DFT results

compound	system	method	remark	result
decomposition of adsorbed Ru(tmm)(CO) to adsorbed Ru(CO) and adsorbed trimethylenemethane on Ru(10-11)	tmm: trimethylenemethane	RPBE//rev-vdW-DF2	no saddle was found on the path	energy of the proposed path's top above the adsorbed reactant 0.75 eV
reaction Mo(CH2CHCH2)Cp(CO)2* → MoCp(CO)2* + CH2CHCH2* on Mo(110) precovered with 1.7 (Cp) per nm²	1.75 nm² surface supercell	RPBE//rev-vdW-DF2	an adsorbed state may be short-lived; no saddle, as the path falls straight to the products	energy of the proposed path's top above the adsorbed reactant 0.06 eV
reaction Al(CH3)2(Cp)* → Al(CH3)2* + (Cp)* on Al/Ni-terminated NiAl(110)	-	optB88-vdW//rev-vdW-DF2	the same calculation in rev-vdW-DF2 missed its lab check; no saddle was found on the path	energy of the proposed path's top above the adsorbed reactant 0.01 eV; energy of the proposed path's top relative to the gas-phase reactant -1.10 eV
dissociation of adsorbed IrH(PF3)4 into adsorbed Ir(PF3)4 and H on Ir(111)	-	r2SCAN+rVV10//rev-vdW-DF2	the same calculation in rev-vdW-DF2 missed its lab check; no saddle, as the path falls straight to the products; further bonds break past the saddle; the top lies below the separated reactants or products	energy of the proposed path's top above the adsorbed reactant -0.13 eV; energy of the proposed path's top relative to the gas-phase reactant -1.10 eV
the reaction SiCl2CH3* → SiClCH3* + Cl* on Si-terminated tetragonal MoSi2(112)	-	r2SCAN+rVV10//rev-vdW-DF2	the same calculation in rev-vdW-DF2 missed its lab check; no saddle, as the path falls straight to the products	energy of the proposed path's top above the adsorbed reactant 0.42 eV
NbF3* → NbF2* + F* on the Si-terminated NbSi2(10-12) surface	-	rev-vdW-DF2	this method missed its lab check; the surface itself rearranges; no saddle, as the path falls straight to the products	energy of the proposed path's top above the adsorbed reactant 0.08 eV
the reaction Al(CH3CH(CH2)CH3)2I* → Al(CH3CH(CH2)CH3)I* + CH3CH(CH2)CH3* on Al-terminated θ-CuAl2(001)	-	rev-vdW-DF2	this method missed its lab check; an earlier saddle may be higher; no saddle was found on the path	energy of the proposed path's top above the adsorbed reactant 0.32 eV; energy of the proposed path's top relative to the gas-phase reactant -1.38 eV
reaction Al(CH3CH(CH2)CH3)2(EtCp)* → Al(CH3CH(CH2)CH3)2* + (EtCp)* on Al/Ir-terminated IrAl(110)	-	RPBE//rev-vdW-DF2	no saddle was found on the path	energy of the proposed path's top above the adsorbed reactant 0.10 eV; energy of the proposed path's top relative to the gas-phase reactant -0.41 eV
dissociation of adsorbed CHNC(CH3)NC into adsorbed CNC(CH3)NC and H on Rh(111)	-	r2SCAN+rVV10//rev-vdW-DF2	the same calculation in rev-vdW-DF2 missed its lab check; no saddle, as the path falls straight to the products; the slab's lower magnetic state isn't used	energy of the proposed path's top above the adsorbed reactant 0.79 eV
scission of AlClI2* into AlClI* and I* on γ-TiAl(110) terminated by Al	-	RPBE//rev-vdW-DF2	no saddle was found on the path	energy of the proposed path's top above the adsorbed reactant 0.04 eV; energy of the proposed path's top relative to the gas-phase reactant -1.26 eV
the reaction SiClI* → SiI* + Cl* on Ni/Si-terminated NiSi(111)	-	rev-vdW-DF2	this method missed its lab check; the surface itself rearranges; a bond is so stretched that an adsorbate may be little more than its pieces; no saddle, as the path falls straight to the products; further bonds break past the saddle	energy of the proposed path's top above the adsorbed reactant 0.16 eV
dissociation of adsorbed SiFI2 into adsorbed SiFI and adsorbed I on the Si-terminated (021) surface of C49-TiSi2 (indexed with a < c < b)	-	rev-vdW-DF2	this method missed its lab check; no saddle, as the path falls straight to the products	energy of the proposed path's top above the adsorbed reactant 0.06 eV
the reaction Ta(N(CH3)2)* → Ta* + N(CH3)2* on Al-terminated Al3Ta(110)	-	RPBE//rev-vdW-DF2	no saddle was found on the path	energy of the proposed path's top above the adsorbed reactant 1.01 eV
the reaction Ir(cyclo[C(CHCH3)CHCHCHCH])(cod)* → Ir(cod)* + cyclo[C(CHCH3)CHCHCHCH]* on Si-terminated IrSi(011) (axes b < a < c)	cod: 1,5-cyclooctadiene	optB88-vdW//rev-vdW-DF2	the same calculation in rev-vdW-DF2 missed its lab check; no saddle was found on the path	energy of the proposed path's top above the adsorbed reactant 0.24 eV
SiH2CH2CHCH2* → CH2CHCH2* + SiH2* on Si-terminated RhSi(011) (MnP-type, b < a < c)	-	RPBE//rev-vdW-DF2	no saddle, as the path falls straight to the products	energy of the proposed path's top above the adsorbed reactant 0.15 eV
splitting of adsorbed Al(CH3CH(CH2)CH3)2I into surface-bound Al(CH3CH(CH2)CH3)2 and one iodine adatom on the aluminum-terminated (110) face of Al3Ti	-	RPBE//rev-vdW-DF2	no saddle, as the path falls straight to the products; further bonds break past the saddle	energy of the proposed path's top above the adsorbed reactant 0.00 eV; energy of the proposed path's top relative to the gas-phase reactant -0.03 eV